r2SCAN+U predicts that BaMnO2 (space group P21/m) has a volume per atom of 17.5 A^3/atom.